Computed values

PBEsol ΔSCF on r2SCAN+rVV10 geometries predicts that a surface Co atom (bonded to 9 Co, and to Mo of the adsorbate; 0.1 Å below the adsorbate-free surface's top heavy atom) beside the adsorbed product of the step MoO2Cl* → MoO2* + Cl* (earlier: MoO2Cl2 dissociates at its bond to Cl) on uncovered (0001) face of cobalt (coverage 1.19 per nm²) (remark: its lab check passed, but had no case like this; its calibration, in a metal, may not carry over; the product may have lower forms; about the mean of a spin-split line) has a Co 2p3/2 core-level binding energy relative to E_F (calibrated against one experimental peak) of 778.44 eV.
r2SCAN ΔSCF on r2SCAN+rVV10 geometries predicts that a surface Co atom (bonded to 7 Si, and to I of the adsorbate; 0.4 Å below the adsorbate-free surface's top heavy atom) beside intact adsorbed HI on clean CoSi₂(111) surface with Si–Co–Si trilayer termination (coverage 0.91 per nm²) (remark: its lab check passed, but had no case like this; its calibration, in a metal, may not carry over; at best metastable, as a reacted form is lower) has a Co 2p3/2 core-level binding energy relative to E_F (calibrated against one experimental peak) of 778.23 eV.